Simulation summary

Compound & Space group & Case & Method & Remark & Result \\
\hline
MgHfRhIn & P4mm & (101) surface, ending in In over Hf & r2SCAN & - & work function 4.23 eV \\
ScTaO4 & Pnc2 & Ti on Ta's site & r²SCAN with HSE06 band edges & - & unpaired electrons (charge +2) 1; unpaired electrons (charge +1) 0.00; unpaired electrons (charge 0) 1; unpaired electrons (charge -1) 0.00; unpaired electrons (charge -2) 1 \\
monoclinic ScVO2(SeO3)2 & P2_1/c, monoclinic & point defect N_O, at (0.5, 0.57, 0.97) on a 4e lattice site & r²SCAN with HSE06 band edges & - & unpaired electrons (charge +2) 1; unpaired electrons (charge +1) 0.00; unpaired electrons (charge 0) 1; unpaired electrons (charge -1) 0.00 \\
triclinic C12H8Cl2CoN4S2(001) & P-1, triclinic & Cl termination above Cl, H and C & r²SCAN+rVV10 & - & surface energy 0.13 J/m2 \\
m-ZrO2 & - & Nb_Zr–O_i pair & HSE06 & - & net spin moment (charge +2) 1 μB; net spin moment (charge -1) 0 μB; net spin moment (charge -2) 1 μB \\
orthorhombic CaGaO(BO3) & Ccc2, orthorhombic & point defect N_O, Wyckoff position 8d at (0.2, 0.36, 0.32) & r²SCAN with HSE06 band edges & - & emission width at 300 K (electron capture at charge 0) 0.82 eV \\
Magnéli phase W10O29(10-1) & - & O termination above O, O, O, WO, O, O, WO, O, W, O, WO, WO and O & r2SCAN & - & work function 5.71 eV \\
triclinic RuMo2Se4 & P-1, triclinic & point defect P_Se, 2i, frac. coords. 0.37 0.63 0.27, growth conditions minimizing the defect's E_form & r²SCAN with HSE06 band edges & - & formation energy with Fermi level at valence band top (charge 0) 1.53 eV; formation energy with Fermi level at valence band top (charge -1) 1.58 eV \\
orthorhombic SiAs & Cmc2_1, orthorhombic & - & HSE06 & - & calculated layer band gap 2.40 eV \\
GaN & - & Zn_Ga–V_Ga pair & HSE06 & Zn_Ga–v_Ga(-4) may not be converged; Zn_Ga–v_Ga can rearrange into a lower defect & binding energy (positive if they attract) (Fermi level at the conduction band's bottom) -1.45 eV \\
monoclinic SrGa2O4(10-1) & P2_1/c, monoclinic & half a layer of Sr termination above 2 O, from the bulk band edges & HSE06 & - & electron affinity 1.55 eV \\
monoclinic Ba2IrIn & Cm, monoclinic & - & r²SCAN+rVV10 & - & formation energy -0.31 eV/atom \\
Ti0.633Zr0.367S3 & P2_1/m, monoclinic & random-alloy phase & r²SCAN+rVV10 & - & mixing energy 9.0 meV/atom; interaction parameter 0.155 eV per shared site; density 3.40 g/cm³; volume above Vegard's law 0.5 % \\
hexagonal K4P2O7(10-10) & P6_3/mmc, hexagonal & half a layer of K termination above 4 O, from the bulk band edges & r2SCAN & - & electron affinity -0.11 eV \\
tetragonal Ba2ZnN2 & I4/mmm, tetragonal & point defect C_N & HSE06 & - & transition level above valence band (+1/0) 0.41 eV; transition level below conduction band (+1/0) 0.87 eV; transition level above valence band (0/-1) 0.90 eV; transition level below conduction band (0/-1) 0.38 eV \\
tetragonal La2Cu2O2TeS & P4mm, tetragonal & point defect Mn_Cu & r²SCAN with HSE06 band edges & - & emission width at 300 K (hole capture at charge 0) 0.31 eV \\